DFT results

| Formula | Space group | Method | Volume per atom [Å^3/atom] |
|---|---|---|---|
| Sr2InGa3 | Fmmm | DFT (r2SCAN) | 27.5 |
| Y3AlSe2 | Immm | r²SCAN+rVV10 | 24.8 |